DFT results

Br₅RbYb₂ (space group I4/mcm) by r2SCAN+rVV10 → E_f -2.14 eV per atom
InZrS2 (space group P63/mmc) by r2SCAN → total magnetic moment per atom 0.00 μB/atom